Simulation summary

r2SCAN with HSE06 band edges run on KLi₄NbO₅ (space group P1̄, #2), Ba incorporated on the K sublattice, in the growth that favours it most finished: defect formation energy E^f for a mid-gap Fermi level = -0.57 eV
r2SCAN with HSE06 band edges run on SrCa(CO3)2 (space group Pmc21), Sr vacancy, in the growth that favours it most (remark: further charges may be stable) finished: defect formation energy E^f for a mid-gap Fermi level = -0.16 eV
r2SCAN+rVV10 with HSE06 band edges run on KLaTe₂ (space group R3̄m, #166), K self-interstitial, in the growth that favours it most finished: defect formation energy E^f for a mid-gap Fermi level = 0.50 eV
r2SCAN with HSE06 band edges run on Cr₂GaO₈Rb (space group C2/m, #12), O vacancy, site 8j at 0.02 0.25 0.33, in equilibrium with the phases into which the crystal would decompose (remark: further charges may be stable) finished: defect formation energy E^f for a mid-gap Fermi level = 1.81 eV